With RPBE, we obtain for a pseudomorphic Zn overlayer on Hf(0001) (remark: the same calculation in r2SCAN+rVV10 missed its lab check on wetting; the slab's magnetism may be an artefact) a wetting energy per atom for monolayer 1 (relative to unstrained bulk metal, negative if wetting is favorable) of -0.35 eV, a formation energy per atom of monolayer 2 relative to the unstrained bulk metal of -0.02 eV, a formation energy per atom of monolayer 3 relative to the unstrained bulk metal of -0.01 eV, an areal energy cost of depositing the first monolayer from the bulk metal (negative if favorable) of -0.62 J/m2, a −E_ads per atom for the first monolayer, relative to free atoms (positive = bound) of 1.09 eV and a burial energy per atom of the first monolayer, below the substrate's top layer of 0.48 eV.
Calculations on pseudomorphic Ta on Ru(0001) with r²SCAN+rVV10 (remark: this method missed its lab check on wetting) yield a wetting energy per atom for monolayer 1 (relative to unstrained bulk metal, negative if wetting is favorable) of 0.26 eV, a formation energy per atom of monolayer 2 relative to the unstrained bulk metal of 0.33 eV, a formation energy per atom of monolayer 3 relative to the unstrained bulk metal of 0.48 eV, an areal energy cost of depositing the first monolayer from the bulk metal (negative if favorable) of 0.65 J/m2, a −E_ads per atom for the first monolayer, relative to free atoms (positive = bound) of 8.05 eV and a burial energy per atom of the first monolayer, below the substrate's top layer of -0.16 eV.
With rev-vdW-DF2, we obtain for a pseudomorphic Au overlayer on Ir(111) (remark: the same calculation in r2SCAN+rVV10 missed its lab check on wetting) a wetting energy per atom for monolayer 1 (relative to unstrained bulk metal, negative if wetting is favorable) of -0.27 eV, a formation energy per atom of monolayer 2 relative to the unstrained bulk metal of 0.03 eV, a formation energy per atom of monolayer 3 relative to the unstrained bulk metal of 0.10 eV, an areal energy cost of depositing the first monolayer from the bulk metal (negative if favorable) of -0.67 J/m2, a −E_ads per atom for the first monolayer, relative to free atoms (positive = bound) of 3.64 eV and a burial energy per atom of the first monolayer, below the substrate's top layer of 1.07 eV.
With RPBE, we obtain for a pseudomorphic Cu overlayer on V(100) (remark: the same calculation in r2SCAN+rVV10 missed its lab check on wetting; the slab's magnetism may be an artefact) a wetting energy per atom for monolayer 1 (relative to unstrained bulk metal, negative if wetting is favorable) of -0.26 eV, a formation energy per atom of monolayer 2 relative to the unstrained bulk metal of -0.10 eV, a formation energy per atom of monolayer 3 relative to the unstrained bulk metal of 0.07 eV, an areal energy cost of depositing the first monolayer from the bulk metal (negative if favorable) of -0.46 J/m2, a −E_ads per atom for the first monolayer, relative to free atoms (positive = bound) of 3.30 eV and a burial energy per atom of the first monolayer, below the substrate's top layer of 0.87 eV.
With RPBE, we obtain for a pseudomorphic Ru overlayer on Ag(100) (remark: the same calculation in r2SCAN+rVV10 missed its lab check on wetting) a wetting energy per atom for monolayer 1 (relative to unstrained bulk metal, negative if wetting is favorable) of 2.19 eV, a formation energy per atom of monolayer 2 relative to the unstrained bulk metal of -0.38 eV, a formation energy per atom of monolayer 3 relative to the unstrained bulk metal of 0.94 eV, an areal energy cost of depositing the first monolayer from the bulk metal (negative if favorable) of 3.96 J/m2, a −E_ads per atom for the first monolayer, relative to free atoms (positive = bound) of 3.78 eV and a burial energy per atom of the first monolayer, below the substrate's top layer of -0.63 eV.
With RPBE, we obtain for Nb grown pseudomorphically on clean TiN(111) with Ti termination (remark: the same calculation in r2SCAN+rVV10 missed its lab check on wetting; the slab's magnetism may be an artefact) a wetting energy per atom for monolayer 1 (relative to unstrained bulk metal, negative if wetting is favorable) of 0.14 eV, a formation energy per atom of monolayer 2 relative to the unstrained bulk metal of 0.05 eV, a formation energy per atom of monolayer 3 relative to the unstrained bulk metal of 0.08 eV, an areal energy cost of depositing the first monolayer from the bulk metal (negative if favorable) of 0.29 J/m2 and a −E_ads per atom for the first monolayer, relative to free atoms (positive = bound) of 6.25 eV.
With r²SCAN+rVV10, we obtain for a pseudomorphic V overlayer on Nb(100) (remark: this method missed its lab check on wetting) a wetting energy per atom for monolayer 1 (relative to unstrained bulk metal, negative if wetting is favorable) of 0.06 eV, a formation energy per atom of monolayer 2 relative to the unstrained bulk metal of 0.06 eV, a formation energy per atom of monolayer 3 relative to the unstrained bulk metal of 0.13 eV, an areal energy cost of depositing the first monolayer from the bulk metal (negative if favorable) of 0.09 J/m2, a −E_ads per atom for the first monolayer, relative to free atoms (positive = bound) of 4.85 eV and a burial energy per atom of the first monolayer, below the substrate's top layer of 0.01 eV.
With GGA-PBEsol, we obtain for a pseudomorphic Pb overlayer on Nb(100) (remark: the same calculation in r2SCAN+rVV10 missed its lab check on wetting) a wetting energy per atom for monolayer 1 (relative to unstrained bulk metal, negative if wetting is favorable) of -1.05 eV, a formation energy per atom of monolayer 2 relative to the unstrained bulk metal of 0.06 eV, an areal energy cost of depositing the first monolayer from the bulk metal (negative if favorable) of -1.57 J/m2 and a burial energy per atom of the first monolayer, below the substrate's top layer of 2.40 eV.
Calculations on epitaxial Hf lattice-matched in-plane to TiN(111), with a full layer of O at the positions of the next N atoms with RPBE (remark: the same calculation in r2SCAN+rVV10 missed its lab check on wetting; an idealized termination) yield a wetting energy per atom for monolayer 1 (relative to unstrained bulk metal, negative if wetting is favorable) of 0.83 eV, a formation energy per atom of monolayer 2 relative to the unstrained bulk metal of 0.05 eV, a formation energy per atom of monolayer 3 relative to the unstrained bulk metal of 0.23 eV, an areal energy cost of depositing the first monolayer from the bulk metal (negative if favorable) of 1.72 J/m2 and a −E_ads per atom for the first monolayer, relative to free atoms (positive = bound) of 5.07 eV.
With GGA-PBEsol, we obtain for pseudomorphic Ni on V(110) (remark: the same calculation in r2SCAN+rVV10 missed its lab check on wetting) a wetting energy per atom for monolayer 1 (relative to unstrained bulk metal, negative if wetting is favorable) of -0.43 eV, a formation energy per atom of monolayer 2 relative to the unstrained bulk metal of 0.35 eV, a formation energy per atom of monolayer 3 relative to the unstrained bulk metal of 0.19 eV, an areal energy cost of depositing the first monolayer from the bulk metal (negative if favorable) of -1.12 J/m2, a −E_ads per atom for the first monolayer, relative to free atoms (positive = bound) of 5.89 eV and a burial energy per atom of the first monolayer, below the substrate's top layer of 0.43 eV.
Calculations on a pseudomorphic Au overlayer on Pd(100) with RPBE (remark: the same calculation in r2SCAN+rVV10 missed its lab check on wetting; the program warned about an electronic state; the slab's magnetism may be an artefact) yield a wetting energy per atom for monolayer 1 (relative to unstrained bulk metal, negative if wetting is favorable) of -0.41 eV, a formation energy per atom of monolayer 2 relative to the unstrained bulk metal of 0.00 eV, a formation energy per atom of monolayer 3 relative to the unstrained bulk metal of 0.03 eV, an areal energy cost of depositing the first monolayer from the bulk metal (negative if favorable) of -0.82 J/m2, a −E_ads per atom for the first monolayer, relative to free atoms (positive = bound) of 2.86 eV and a burial energy per atom of the first monolayer, below the substrate's top layer of 0.29 eV.
With rev-vdW-DF2, we obtain for a pseudomorphic Nb overlayer on Al(111) (remark: the same calculation in r2SCAN+rVV10 missed its lab check on wetting) a wetting energy per atom for monolayer 1 (relative to unstrained bulk metal, negative if wetting is favorable) of 0.70 eV, a formation energy per atom of monolayer 2 relative to the unstrained bulk metal of 0.08 eV, a formation energy per atom of monolayer 3 relative to the unstrained bulk metal of 0.17 eV, an areal energy cost of depositing the first monolayer from the bulk metal (negative if favorable) of 1.58 J/m2 and a burial energy per atom of the first monolayer, below the substrate's top layer of -0.89 eV.
With rev-vdW-DF2, we obtain for a pseudomorphic Co overlayer on Zn(0001) (remark: the same calculation in r2SCAN+rVV10 missed its lab check on wetting) a wetting energy per atom for monolayer 1 (relative to unstrained bulk metal, negative if wetting is favorable) of 0.96 eV, a formation energy per atom of monolayer 2 relative to the unstrained bulk metal of -0.08 eV, a formation energy per atom of monolayer 3 relative to the unstrained bulk metal of 0.17 eV, an areal energy cost of depositing the first monolayer from the bulk metal (negative if favorable) of 2.56 J/m2, a −E_ads per atom for the first monolayer, relative to free atoms (positive = bound) of 4.21 eV and a burial energy per atom of the first monolayer, below the substrate's top layer of -0.72 eV.
With rev-vdW-DF2, we obtain for a pseudomorphic Al overlayer on Ir(100) (remark: the same calculation in r2SCAN+rVV10 missed its lab check on wetting) a wetting energy per atom for monolayer 1 (relative to unstrained bulk metal, negative if wetting is favorable) of -1.38 eV, a formation energy per atom of monolayer 2 relative to the unstrained bulk metal of -0.23 eV, a formation energy per atom of monolayer 3 relative to the unstrained bulk metal of -0.01 eV, an areal energy cost of depositing the first monolayer from the bulk metal (negative if favorable) of -2.97 J/m2, a −E_ads per atom for the first monolayer, relative to free atoms (positive = bound) of 4.73 eV and a burial energy per atom of the first monolayer, below the substrate's top layer of -0.13 eV.
Calculations on a pseudomorphic Fe overlayer on V(100) with RPBE (remark: the same calculation in r2SCAN+rVV10 missed its lab check on wetting; the slab's magnetism may be an artefact) yield a wetting energy per atom for monolayer 1 (relative to unstrained bulk metal, negative if wetting is favorable) of -0.17 eV, a formation energy per atom of monolayer 2 relative to the unstrained bulk metal of -0.09 eV, a formation energy per atom of monolayer 3 relative to the unstrained bulk metal of -0.01 eV, an areal energy cost of depositing the first monolayer from the bulk metal (negative if favorable) of -0.29 J/m2, a −E_ads per atom for the first monolayer, relative to free atoms (positive = bound) of 4.44 eV and a burial energy per atom of the first monolayer, below the substrate's top layer of -0.01 eV.
With r²SCAN+rVV10, we obtain for a pseudomorphic Cu overlayer on Rh(111) (remark: this method missed its lab check on wetting; the slab's magnetism may be an artefact) a wetting energy per atom for monolayer 1 (relative to unstrained bulk metal, negative if wetting is favorable) of -0.13 eV, a formation energy per atom of monolayer 2 relative to the unstrained bulk metal of -0.01 eV, a formation energy per atom of monolayer 3 relative to the unstrained bulk metal of 0.06 eV, an areal energy cost of depositing the first monolayer from the bulk metal (negative if favorable) of -0.34 J/m2, a −E_ads per atom for the first monolayer, relative to free atoms (positive = bound) of 4.27 eV and a burial energy per atom of the first monolayer, below the substrate's top layer of 0.24 eV.
With RPBE, we obtain for a pseudomorphic Ta overlayer on Hf(0001) (remark: the same calculation in r2SCAN+rVV10 missed its lab check on wetting; the slab's magnetism may be an artefact) a wetting energy per atom for monolayer 1 (relative to unstrained bulk metal, negative if wetting is favorable) of 0.81 eV, a formation energy per atom of monolayer 2 relative to the unstrained bulk metal of 0.15 eV, a formation energy per atom of monolayer 3 relative to the unstrained bulk metal of 0.29 eV, an areal energy cost of depositing the first monolayer from the bulk metal (negative if favorable) of 1.43 J/m2, a −E_ads per atom for the first monolayer, relative to free atoms (positive = bound) of 6.67 eV and a burial energy per atom of the first monolayer, below the substrate's top layer of -0.31 eV.
Calculations on a pseudomorphic Au overlayer on Ta(110) with RPBE (remark: the same calculation in r2SCAN+rVV10 missed its lab check on wetting) yield a wetting energy per atom for monolayer 1 (relative to unstrained bulk metal, negative if wetting is favorable) of -0.85 eV, a formation energy per atom of monolayer 2 relative to the unstrained bulk metal of -0.17 eV, a formation energy per atom of monolayer 3 relative to the unstrained bulk metal of 0.07 eV, an areal energy cost of depositing the first monolayer from the bulk metal (negative if favorable) of -1.73 J/m2, a −E_ads per atom for the first monolayer, relative to free atoms (positive = bound) of 3.31 eV and a burial energy per atom of the first monolayer, below the substrate's top layer of 1.19 eV.
Calculations on pseudomorphic Zn on W(100) with GGA-PBEsol (remark: the same calculation in r2SCAN+rVV10 missed its lab check on wetting) yield a wetting energy per atom for monolayer 1 (relative to unstrained bulk metal, negative if wetting is favorable) of -1.35 eV, a formation energy per atom of monolayer 2 relative to the unstrained bulk metal of 0.09 eV, a formation energy per atom of monolayer 3 relative to the unstrained bulk metal of 0.12 eV, an areal energy cost of depositing the first monolayer from the bulk metal (negative if favorable) of -2.17 J/m2, a −E_ads per atom for the first monolayer, relative to free atoms (positive = bound) of 2.93 eV and a burial energy per atom of the first monolayer, below the substrate's top layer of 2.40 eV.
Calculations on a pseudomorphic Os overlayer on Pt(110) with RPBE (remark: the same calculation in r2SCAN+rVV10 missed its lab check on wetting; includes a change of the substrate itself) yield a wetting energy per atom for monolayer 1 (relative to unstrained bulk metal, negative if wetting is favorable) of 1.21 eV, an areal energy cost of depositing the first monolayer from the bulk metal (negative if favorable) of 1.73 J/m2, a −E_ads per atom for the first monolayer, relative to free atoms (positive = bound) of 6.38 eV and a burial energy per atom of the first monolayer, below the substrate's top layer of -0.64 eV.
With r²SCAN+rVV10, we obtain for a pseudomorphic Al overlayer on Mo(110) (remark: this method missed its lab check on wetting) a wetting energy per atom for monolayer 1 (relative to unstrained bulk metal, negative if wetting is favorable) of -0.87 eV, a formation energy per atom of monolayer 2 relative to the unstrained bulk metal of -0.17 eV, a formation energy per atom of monolayer 3 relative to the unstrained bulk metal of 0.06 eV, an areal energy cost of depositing the first monolayer from the bulk metal (negative if favorable) of -1.99 J/m2, a −E_ads per atom for the first monolayer, relative to free atoms (positive = bound) of 4.61 eV and a burial energy per atom of the first monolayer, below the substrate's top layer of 0.82 eV.
Calculations on a pseudomorphic V overlayer on Os(0001) with RPBE (remark: the same calculation in r2SCAN+rVV10 missed its lab check on wetting) yield a wetting energy per atom for monolayer 1 (relative to unstrained bulk metal, negative if wetting is favorable) of -0.05 eV, a formation energy per atom of monolayer 2 relative to the unstrained bulk metal of -0.11 eV, a formation energy per atom of monolayer 3 relative to the unstrained bulk metal of 0.09 eV, an areal energy cost of depositing the first monolayer from the bulk metal (negative if favorable) of -0.11 J/m2, a −E_ads per atom for the first monolayer, relative to free atoms (positive = bound) of 4.88 eV and a burial energy per atom of the first monolayer, below the substrate's top layer of -0.43 eV.
Calculations on Co grown pseudomorphically on the clean TiN(100) surface with RPBE (remark: the same calculation in r2SCAN+rVV10 missed its lab check on wetting) yield a wetting energy per atom for monolayer 1 (relative to unstrained bulk metal, negative if wetting is favorable) of 1.42 eV, a formation energy per atom of monolayer 2 relative to the unstrained bulk metal of -0.33 eV, a formation energy per atom of monolayer 3 relative to the unstrained bulk metal of 0.10 eV, an areal energy cost of depositing the first monolayer from the bulk metal (negative if favorable) of 2.54 J/m2 and a −E_ads per atom for the first monolayer, relative to free atoms (positive = bound) of 2.94 eV.
With r²SCAN+rVV10, we obtain for a pseudomorphic Nb overlayer on Au(110) (remark: this method missed its lab check on wetting) a wetting energy per atom for monolayer 1 (relative to unstrained bulk metal, negative if wetting is favorable) of 1.03 eV, a formation energy per atom of monolayer 2 relative to the unstrained bulk metal of 0.05 eV, a formation energy per atom of monolayer 3 relative to the unstrained bulk metal of -0.03 eV, an areal energy cost of depositing the first monolayer from the bulk metal (negative if favorable) of 1.39 J/m2, a −E_ads per atom for the first monolayer, relative to free atoms (positive = bound) of 5.73 eV and a burial energy per atom of the first monolayer, below the substrate's top layer of -1.11 eV.